DFT results

1. SnSSe, sheet: HSE06@PBE (remark: doubtful) electron affinity 5.55 eV